Task: estimate the BEEF-vdW on rev-vdW-DF2 geometries result for an ordered monolayer of the carboxylic acid C13H23F3O2 (R-COOH → RCOO* + H*, R = 12,12,12-trifluorododecyl, H* on a surface anion) on pristine (0001) face of the α polymorph of Al2O3 (remark: not checked against measurements; a small difference, which magnifies errors).
Answer: differential reaction energy per molecule from 2.56 to 3.41 molecules/nm² (negative = favorable) -3.4 eV

Q: What does r²SCAN+rVV10 give for an inhibitor layer of pentanenitrile (bound by BuCN → C5H8N* + ½ H2) on bare Cu(111) slab (supercell area of 1.48 nm²) (remark: this method missed its lab check on layers' densities and losses; this layer may not form)?
A: The differential adsorption reaction energy per molecule, 4 → 4.7 molecules/nm² (negative = exothermic) is 0.11 eV and the differential adsorption reaction energy per molecule, 4.7 → 5.4 molecules/nm² (negative = exothermic) is 0.05 eV.

Q: What does ωB97M-V//r²SCAN+rVV10 give for an inhibitor layer of trichloro(propyl)silane (bound by Si(nPr)Cl3 + H* → SiC3H7Cl2* + HCl) on amorphous SiO2 with 4.1 OH per nm² (1.45 nm² cell) (remark: r2SCAN+rVV10 missed its lab check on layers' densities and losses; one patch of a glass that a learned potential made; the slab has a lower form; this layer may not form)?
A: The differential adsorption reaction energy per molecule, 0 → 0.7 molecules/nm² (negative = exothermic) is -0.76 eV, the differential adsorption reaction energy per molecule, 0.7 → 1.4 molecules/nm² (negative = exothermic) is -0.63 eV, the differential adsorption reaction energy per molecule, 1.4 → 2.1 molecules/nm² (negative = exothermic) is -0.63 eV, the differential adsorption reaction energy per molecule, 2.1 → 2.8 molecules/nm² (negative = exothermic) is -0.45 eV and the differential adsorption reaction energy per molecule, 2.8 → 3.4 molecules/nm² (negative = exothermic) is -0.08 eV.

Task: estimate the rev-vdW-DF2//r²SCAN+rVV10 result for an inhibitor layer of (dimethylamino)trimethylsilane (bound by SiMe3(NMe2) + F* → C2H6N* + SiC3H9F) on F-terminated amorphous HfO2 (6.7 F nm⁻²) (supercell area of 1.19 nm²) (remark: r2SCAN+rVV10 missed its lab check on layers' densities and losses; one patch of a glass that a learned potential made; the slab has a lower form; this layer may not form).
Answer: differential adsorption reaction energy per molecule, 0 → 0.8 molecules/nm² (negative = exothermic) -0.30 eV and differential adsorption reaction energy per molecule, 0.8 → 1.7 molecules/nm² (negative = exothermic) -0.03 eV

Task: estimate the optB88-vdW//r²SCAN+rVV10 result for an inhibitor layer of 1-hexene (bound by BuCHCH2 → C6H11* + ½ H2) on bare Ru(0001) slab (supercell area of 1.57 nm²) (remark: r2SCAN+rVV10 missed its lab check on layers' densities and losses; the full layer's count is a toss-up).
Answer: differential adsorption reaction energy per molecule, 3.8 → 4.4 molecules/nm² (negative = exothermic) -1.20 eV and differential adsorption reaction energy per molecule, 4.4 → 5.1 molecules/nm² (negative = exothermic) -0.11 eV

Q: What does r²SCAN+rVV10 on rev-vdW-DF2 geometries give for an ordered monolayer of the alkyne C20H38 (R-C≡CH → RCC* + ½ H2, R = octadecyl) on bare W(110) (remark: not checked against measurements; a small difference, which magnifies errors)?
A: The differential reaction energy per molecule from 3.54 to 4.04 molecules/nm² (negative = favorable) is -3.8 eV and the differential reaction energy per molecule from 4.04 to 4.72 molecules/nm² (negative = favorable) is -6.0 eV.

Task: estimate the rev-vdW-DF2 result for an ordered monolayer of the sulfonic acid C4H10O3S (R-SO3H → RSO3* + ½ H2, R = butyl) on unmodified molybdenum (110) (remark: not checked against measurements; a small difference, which magnifies errors).
Answer: differential reaction energy per molecule from 3.58 to 4.09 molecules/nm² (negative = favorable) -3.0 eV and differential reaction energy per molecule from 4.09 to 4.77 molecules/nm² (negative = favorable) -2.7 eV

Task: estimate the rev-vdW-DF2//r²SCAN+rVV10 result for an inhibitor layer of aniline (bound by aniline → C6H6N* + ½ H2) on pristine (100) surface of TiN (supercell area of 1.78 nm²) (remark: r2SCAN+rVV10 missed its lab check on layers' densities and losses; its electronic state is in doubt).
Answer: differential adsorption reaction energy per molecule, 3.4 → 3.9 molecules/nm² (negative = exothermic) -0.80 eV, differential adsorption reaction energy per molecule, 3.9 → 4.5 molecules/nm² (negative = exothermic) -0.83 eV and differential adsorption reaction energy per molecule, 4.5 → 5 molecules/nm² (negative = exothermic) 0.09 eV